DFT results

With LAK ΔSCF on r²SCAN geometries, we obtain for an O atom (neighbours Ga at 1.82 Å (which has 4 O), Zn at 2.04 Å (5 O), In at 2.10 Å (5 O)) in amorphous InGaZnO4 (defect-free, quenched sample 5) (remark: not checked against measurements; a learned potential made the glass) a core-level O 1s binding-energy shift (relative to its element's mean in the defect-free film) of -0.17 eV.